Calculated properties

amorphous solid Ir50Ti50 (melt-quenched) was studied in DFT-PBEsol (remark: a learned potential made the glass), where its typical spacing between each iridium atom and the closest other iridium atom equals 2.68 Å, its typical separation between each Ir atom and its closest Ti atom equals 2.50 Å and its typical spacing between each titanium atom and the closest other titanium atom equals 2.85 Å.
Randomly placed Ir atoms on Al sites in Al (space group Fm-3m) (12.0 per 100 lattice sites) was studied in DFT-PBEsol, where its typical Ir–Ir NN distance equals 3.09 Å, its typical separation of Ir from its nearest Al neighbour equals 2.62 Å and its typical Al–Al NN distance equals 2.72 Å.